- Ag2CuAl2 (#160): SevenNet-l3i5 (machine-learned potential) heat of formation -0.02 eV/atom
- LaC8 (P6/mmm): PET-MAD-S 1.6 (machine-learned potential) heat of formation -0.02 eV/atom
- Co4NiIn5 (P4/mmm): PBEsol heat of formation 0.06 eV/atom
- trivanadium tetrasulfide (#12): HSE06 (remark: not the ground state; doubtful: it includes the strain energy of another functional's geometry) heat of formation -1.28 eV/atom